wolframite-type FeWO₄, +0.75% (001) biaxial strain
functional: MVS
reflectivity at 589 nm: 11.09 %
index of refraction at 589 nm: 1.974
optical extinction coefficient at a wavelength of 589 nm: 0.189
index of refraction at 193 nm: 1.794
optical extinction coefficient at a wavelength of 193 nm: 1.255
measured: unstrained FeWO4 (ferberite, P2/c): refractive index 2.4 (at 671 nm)

CoNi₄Ag₃ (space group P4mm, No. 99), +3% (100) biaxial strain
functional: MACE-MPA-0 (machine-learned potential)
cell volume per atom: 14 Å3/atom